Simulation summary

grain-boundary self-diffusion of Cu along the Σ5 (210)[001] STGB in fcc Cu by RPBE (remark: the same calculation in r2SCAN missed its lab check) → formation energy of the Cu vacancy 0.36 eV, formation energy of the Cu self-interstitial 0.27 eV
wurtzite AlN, 180° domain wall, (31-40) wall plane, an IDB* with a kink every 3½ cells, whose step moves those kinks, at +2% biaxial strain across the polar axis by HSE06 on r2SCAN+rVV10 geometries (remark: not checked against measurements; small changes of the gap are unreliable) → computed band gap (of a single domain, on the supercell's k-mesh) 5.20 eV, computed band gap (with the walls, on the supercell's k-mesh) 5.09 eV, valence band edge relative to a single domain's 0.08 eV, conduction band edge relative to a single domain's -0.03 eV
amorphous In-Ga-Zn-O (In:Ga:Zn = 2:1:1), In atom (bonded to 5 O; 3.77 Å from the defect) at an O vacancy (charge 0; the missing O was bonded to 1 In, 1 Ga and 1 Zn; nearest metals Ga at 1.4 Å, In at 1.8 Å, Zn at 2.0 Å, In at 3.6 Å and In at 3.8 Å) by r²SCAN (remark: not checked against measurements; a learned potential made the glass; with the core hole its sign may differ) → initial-state In 1s binding-energy shift (relative to its element's mean in the defect-free film) -0.05 eV, initial-state In 1s binding-energy shift (relative to the same atom without the defect) -0.01 eV
an O vacancy with added 2 F near the interface of amorphous HfO2 on amorphous InGaZnO4, 0.0 Å into the amorphous HfO2 from interface 1 by HSE06 (remark: one site in one model) → net spin moment (charge state +2) 0.00 μB
bare monoclinic HfO2(-111), surface O atom (bonded to 2 Hf, and to Si of the adsorbate; 0.1 Å above the adsorbate-free surface's top heavy atom) beside reacted SiH4 (split into SiH3 (on O) and H (on Hf)), coverage 0.76 per nm² by PBEsol ΔSCF on r2SCAN+rVV10 geometries (remark: its lab check passed, but had no case like this; other products may be lower) → core-level O 1s binding energy (from the vacuum level of the adsorbate-free surface, calibrated to one measured line) 536.03 eV, core-level O 1s binding-energy shift (relative to the substrate's own line) 0.38 eV
pristine Ru(0001), reaction Hf(NMe2)4 → Hf(NMe2)3* + NMe2* (Hf(NMe2)4 = tetrakis(dimethylamido)hafnium) at a full inhibitor layer of hexafluoroacetylacetone (enol) (bound by Hhfac → C5HO2F6* + ½ H2; 2.5 per nm²), 1.57 nm² cell by rev-vdW-DF2//r2SCAN+rVV10 (remark: not checked against measurements; an unconfirmed saddle; the inhibitors move aside, over an unknown barrier) → transition-state energy (relative to the separated reactants) 1.47 eV, activation barrier (from the adsorbed state) 2.19 eV, shift of the transition-state energy by the inhibitor (inhibited less uninhibited surface, each at its best site) 4.03 eV
vacancy-compensated Ca-doped ZrO2 in the antipolar Pbca structure, 3.12% Ca on cation sites, 1.56% V_O on O sites, clamped to the polar phase's (111) plane at +1% biaxial strain, in its own lowest orientation, one quasi-random Zr31CaO63 cell by r²SCAN (remark: not checked against measurements) → energy relative to the polar Pca21 film -2.6 meV per formula unit
SiO2/Si(001) (model 2), O atom (bonded to 2 Si at 1.62 Å with an angle of 124°; 3.3 Å from the defect's centre; 5.0 Å into the amorphous SiO2 from the interface) at an O vacancy (charge 0; 5.2 Å into the amorphous SiO2 from the interface) in a stack by HSE06 ΔSCF (remark: atoms' shifts narrowly missed their lab check; one small model of the interface) → core-level O 1s binding-energy shift (relative to the same atom without the defect) 0.07 eV
polar orthorhombic (Pca21) Hf0.5Zr0.5O2, (111) film at +1% biaxial strain, one quasi-random Hf16Zr16O64 cell, single domain, axis 1 the long one and 3 along the polarization as counted from fluorite by r2SCAN+rVV10 (remark: not checked against measurements) → elastic constant C44 90 GPa, elastic constant C55 87 GPa, elastic constant C66 127 GPa
amorphous In-Ga-Zn-O (In:Ga:Zn = 3:1:2), In atom (with a share of the trapped electrons; neighbours O at 2.08, 2.12, 2.19, 2.20 and 2.34 Å; nearest metal Ga at 3.07 Å; 2.19 Å from the defect) at an O vacancy holding one H (charge -1; as H on metal; the missing O was bonded to 3 In; nearest metals In at 1.5 Å, In at 2.2 Å, Ga at 2.5 Å, In at 2.7 Å and In at 3.5 Å) by LAK ΔSCF on r2SCAN geometries (remark: not checked against measurements; a learned potential made the glass; it may ionize in a larger cell; metals trap two of the electrons, and in HSE06 such forms are almost never as stable as charge +1; includes a lasting rearrangement of the glass; without the cell's charged background, about 0.2 eV higher per unit of positive charge) → core-level In 3d binding-energy shift (relative to its element's mean in the defect-free film) -0.23 eV
Pt2Al3 (space group #164), randomly distributed Al vacancies, 6.0 per 100 lattice sites, or 10% of the Al sites by LDA on PBEsol geometries → density of states at the Fermi level 0.29 states/(eV atom)
rutile SnO2 (space group #136), substitutional Cd on the Sn site (Cd_Sn) by HSE06 (remark: a further charge may be stable) → highest stable charge 0.00 e, lowest stable charge -2 e
Ge-doped tetragonal ZrO2 (P42/nmc) with 6.25% of the cation sites substituted, clamped to the polar phase's (001) plane at -1% biaxial strain, in its own lowest orientation, one quasi-random Zr30Ge2O64 cell by GGA-PBEsol (remark: the same calculation in r2SCAN+rVV10 missed its lab check) → energy relative to the polar Pca21 film -12.5 meV per formula unit
single Mo adatom on the Ta(110) surface alloy with 25 at.% Ru in the outermost layer by transition-state theory on RPBE with r2SCAN+rVV10's prefactor (remark: not checked against measurements; the added element's arrangement is assumed; the prefactor is assumed, and may be tenfold off) → rate per path of exchange with a surface atom (25 °C) 3e-06 s⁻¹, rate per path of exchange with a surface atom (100 °C) 0.014 s⁻¹, rate per path of exchange with a surface atom (250 °C) 220 s⁻¹, rate per path of exchange with a surface atom (400 °C) 47000 s⁻¹
O vacancy near the monoclinic-HfO2(001)/amorphous-SiO2 interface, 1.5 Å into the monoclinic HfO2 from interface 1 by r²SCAN (remark: one site in one model; shallow levels aren't counted) → stable charge with the Fermi level at the VBM of monoclinic HfO2 2 e, stable charge with the Fermi level at the CBM of monoclinic HfO2 0.00 e
alpha-quartz SiO2 (space group #154), substitutional Pt on the Si site (Pt_Si), charge 0, spin 1, about C2 symmetry, nucleus: Si with 4 O at 1.60 to 1.62 Å, 3.3 Å from the atom with the most spin, mean of 2 alike by DD-PBE0 on HSE06 geometries (remark: the isotropic part lacks core polarization) → isotropic ²⁹Si hyperfine coupling a 4.09 MHz, axial ²⁹Si hyperfine coupling b (A∥ = a + 2b) -0.46 MHz
gas-phase dissociative ionization e⁻ + TeCl(NEtMe) → TeCl⁺ + NEtMe + 2 e⁻ by PBE0-D3(BJ)//ωB97X-D3(BJ) (remark: not checked against measurements) → thermochemical threshold energy at 0 K 10.73 eV
adlayer of CoCp on Co/Si-terminated CoSi2(110), 1.21 nm² cell by RPBE//rev-vdW-DF2 (remark: not checked against measurements; the program warned about an electronic state) → mean formation energy per adsorbate (4.9 per nm², against Co(s), CH4(g) and H2(g)) 7.41 eV
clean (010) face of orthorhombic NiSi (Pnma, shortest axis b), O atom (bonded to C; one of 4 alike) of intact adsorbed Mo(CO)6, coverage 0.89 per nm² by r2SCAN+rVV10 (remark: the thin slab distorts; the surface is metastable, as it has a lower form; at best metastable, as a reacted form is lower; a bond of the surface opens) → bond length O-C 1.14 Å, height above the adsorbate-free surface's top heavy atom 3.3 Å
an adlayer of CH3 on Al-terminated Al3Ta(110), 1.4 nm² cell by RPBE//rev-vdW-DF2 (remark: not checked against measurements) → mean adsorption energy per adsorbate (negative if bound) (0.7 per nm²) -1.79 eV, mean adsorption energy per adsorbate (negative if bound) (2.9 per nm²) -1.72 eV, mean adsorption energy per adsorbate (negative if bound) (4.3 per nm²) -1.67 eV, mean adsorption energy per adsorbate (negative if bound) (5.7 per nm²) -1.54 eV, mean adsorption energy per adsorbate (negative if bound) (7.2 per nm²) -1.42 eV, mean adsorption energy per adsorbate (negative if bound) (8.6 per nm²) -1.27 eV
Si2H6 adsorbed on bare W(110), coverage 0.88 per nm², intact by rev-vdW-DF2 (remark: the same calculation in r2SCAN+rVV10 missed its lab check; partly dissociated, with a bond stretched by over 18%; at best metastable, as a reacted form is lower in r2SCAN+rVV10) → adsorption energy (negative if bound) -4.71 eV
Os (space group #194), freestanding 0.86-nm-thick (0001)-oriented thin film, 4 atomic layers, 300 K, current along [11-20], by projection on atomic spheres by r²SCAN → share of the ballistic conductance (layer 1 from the top) 30.5 %, share of the ballistic conductance (layer 2 from the top) 19.5 %
beta-Ga2O3 (space group #12), substitutional Zn on the Ga site (Zn_Ga), tetrahedral Ga site, charge -1, no free-carrier scattering, 1e20 defects/cm³ by r2SCAN + T-matrix and Boltzmann transport (remark: this method missed its lab check on dopants that give free carriers; the defect's scattering is probably a little low; the longest shear waves are probably too slow) → mean phonon-defect scattering rate (1 THz) 0.084 ns⁻¹
non-crystalline Ta2O5 with 4.7 surface OH groups per square nanometer, reaction O-H* + MoO2Cl2 → O-MoO2Cl* + HCl at a full inhibitor layer of ethanol (bound by EtOH + OH* → C2H5O* + H2O; 4.7 per nm²), less one molecule per cell,, 1.27 nm² cell, gas at 10 Pa by transition-state theory on r2SCAN+rVV10 (remark: not checked against measurements; from a constrained structure, not a true saddle; one patch of a glass that a learned potential made; the products lie above the transition state; the slab has a lower form; with estimated vibrations) → log10 of the prefactor of the reaction from the adsorbed state in s⁻¹ (400 °C) 13.2, log10 of the rate constant of the reaction from the adsorbed state in s⁻¹ (400 °C) 9.6
amorphous InGaZnO4 generated with a cooling rate of 3 K/ps, H atom (of a hydroxyl; nearest O at 0.974 and 2.20 Å; its O has In at 2.19 Å (which has 5 O), In at 2.19 Å (6 O), In at 2.30 Å (5 O)) at an O vacancy holding two H (charge +2; as one H on metal and a hydroxyl; the missing O was bonded to 2 In and 1 Zn; nearest metals In at 2.1 Å, Zn at 2.1 Å, In at 2.2 Å, Ga at 2.9 Å and Zn at 3.4 Å) by r²SCAN (remark: such values missed their lab check, which had only other elements; a learned potential made the glass) → quadrupole coupling C_Q of ²H 0.275 MHz, field-gradient asymmetry η 0.05
non-crystalline Al2O3 carrying 7.2 OH per nm² of surface, surface Al atom (bonded to 5 O, and to P of the adsorbate; 2.0 Å below the adsorbate-free surface's top heavy atom) beside intact adsorbed PH3, coverage 0.90 per nm² by r2SCAN on r2SCAN+rVV10 geometries (remark: one small patch, and a learned potential made the glass; the surface is metastable, as it has a lower form) → Bader charge of Al (ground state) 2.50 e, Bader charge of Al (with the core hole, counting its charge) 2.86 e
LuGe2 (space group #63), (010) top surface, current along [001], single crystal with fully diffuse surfaces by r2SCAN + a Boltzmann size-effect model (remark: not checked against measurements; its bulk resistivity comes from a calculation that missed its lab check) → square-wire resistivity at 295 K (5 nm wide) 33.3 μΩ cm, square-wire resistivity at 295 K (10 nm wide) 24.4 μΩ cm, square-wire resistivity at 295 K (20 nm wide) 20.1 μΩ cm
Hf0.5Zr0.5O2:La (Pca2₁, 6.25% cation-site substitution, 1.56% of O sites vacant for charge balance), (111) film at +3% biaxial strain, one quasi-random Hf15Zr15La2O63 cell, single domain, axis 1 the long one and 3 along the polarization as counted from fluorite by r2SCAN+rVV10 → clamped-ion piezoelectric constant e33 0.53 C/m², internal-strain part of the piezoelectric constant e33 -2.83 C/m², clamped-ion elastic constant C33 401 GPa
clean TiN (100) facet, MoCl5 adsorbed on a full inhibitor layer of thiophene (bound by thiophene → C4H3S* + ½ H2; 3.9 per nm²), less one molecule per cell,, 1.78 nm² cell by transition-state theory on rev-vdW-DF2//r2SCAN+rVV10 (remark: not checked against measurements; its electronic state is in doubt; with estimated vibrations) → Arrhenius activation energy of molecular desorption (400 °C) 3.16 eV, log10 of the rate constant of molecular desorption in s⁻¹ (250 °C) -11.2, log10 of the rate constant of molecular desorption in s⁻¹ (400 °C) -4.4, log10 of the rate constant of molecular desorption in s⁻¹ (550 °C) -0.1
amorphous In-Ga-Zn oxide (In:Ga:Zn = 4:1:1), O atom (bonded to 4 In; 2.06 Å from the defect) at interstitial H (charge -1; as a hydroxyl; nearest metals Ga at 2.4 Å, In at 2.6 Å, In at 2.7 Å, In at 2.8 Å and In at 3.2 Å) by r²SCAN (remark: such values missed their lab check; a learned potential made the glass; metals trap two of the electrons, and in HSE06 such forms are almost never as stable as charge +1; includes a lasting rearrangement of the glass) → quadrupole coupling C_Q of ¹⁷O -2.04 MHz, field-gradient asymmetry η 0.18
additional iridium atom in the amorphous HfO2 matrix, Fermi level at mid-gap by r2SCAN+rVV10 on r2SCAN geometries (remark: not checked against measurements; a learned potential made the glass) → most stable charge state 1 e
zero-bias MIM junction of FE Hf0.5Zr0.5O2(111) (Pca2_1) with Ru(0001) on both sides, 6 cation planes thick, ordered alloy, hcp Ru strained to fit the film, abrupt single-domain model, polarization counted from cubic fluorite, with W in place of all the outermost cations and 1 O added for each outermost cation at its top interface, polarized away from the top interface, planes counted from the interface that the polarization points away from by r2SCAN+rVV10 (remark: not checked against measurements; the film became distorted at an interface) → mean cation Bader charge in cation plane 1 2.64 e, mean cation Bader charge in cation plane 2 2.67 e, mean cation Bader charge in cation plane 3 2.67 e, mean cation Bader charge in cation plane 4 2.67 e, mean cation Bader charge in cation plane 5 2.67 e, mean cation Bader charge in cation plane 6 2.52 e